Calculated properties

1. double perovskite OsYSr$_2$O$_6$: r²SCAN net magnetization 0.00 μB per atom
2. rhombohedral Pt$_3$Se$_4$ (R-3m, #166): r2SCAN+D4 net magnetization 0.00 μB per atom
3. monoclinic SnCu$_2$SeS$_2$ (Cc, #9): r2SCANh net magnetization 0.00 μB per atom
4. cubic Bi$_5$Se$_8$ (F-43m, #216): r2SCAN+rVV10 (remark: the magnetic order is undecided) net magnetization 0.06 μB per atom
5. monoclinic VTi$_2$O$_5$ (C2/c, #15): HSE06 net magnetization 0.00 μB per atom
6. hexagonal Ni$_{12}$Dy$_2$As$_7$ (P-6, #174): r²SCAN (remark: 4f moments left out) net magnetization 0.00 μB per atom
7. trigonal Pt$_2$TlSe$_3$ (P-3m1, #164): r²SCAN net magnetization 0.00 μB per atom
8. trigonal Ca$_4$Sb$_2$O$_9$ (P-3c1, #165): HSE06 net magnetization 0.00 μB per atom
9. monoclinic TiPb$_3$O$_5$ (P2$_1$, #4): r2SCANh net magnetization 0.00 μB per atom
10. monoclinic ordered In$_{0.25}$Ga$_{0.75}$N (Cm, #8): r2SCANh net magnetization 0.00 μB per atom
11. orthorhombic InCu$_2$Ca (Pmma, #51): r²SCAN net magnetization 0.00 μB per atom
12. PrSmS3 (Pnma): r2SCAN+rVV10 (remark: 4f moments left out) net magnetization 0.00 μB per atom
13. tetragonal MnKF$_4$ (P4/mmm, #123): HSE06 net magnetization 0.00 μB per atom
14. rhombohedral Ti$_5$Al$_2$N$_3$ (R-3m, #166): r²SCAN net magnetization 0.00 μB per atom
15. tetragonal HgAg$_2$GeTe$_4$ (I-4, #82): HSE06 net magnetization 0.00 μB per atom
16. rock salt ZrAs: r²SCAN net magnetization 0.00 μB per atom
17. hexagonal Ga$_2$FeHf$_6$ (P-62m, #189): r²SCAN net magnetization 0.00 μB per atom
18. monoclinic Y$_2$PbSi$_2$Se$_8$ (Cc, #9): r2SCAN+rVV10 net magnetization 0.00 μB per atom
19. monoclinic SnIn$_4$Co$_2$Zr$_4$ (P2/m, #10): r²SCAN net magnetization 0.00 μB per atom
20. orthorhombic Tm$_2$Te$_5$ (Cmcm, #63): r2SCAN+rVV10 (remark: 4f moments left out) net magnetization 0.00 μB per atom
21. rhombohedral Al$_4$Co$_5$Mn (R-3m, #166): r²SCAN (remark: the magnetic order is undecided) net magnetization 0.00 μB per atom
22. hexagonal AgNiTh (P-62m, #189): r²SCAN net magnetization 0.00 μB per atom
23. tetragonal Ga$_2$Se$_5$ (I4/m, #87): r2SCAN+rVV10 net magnetization 0.00 μB per atom
24. tetragonal Th$_5$Ge$_4$S (I4/m, #87): r²SCAN net magnetization 0.00 μB per atom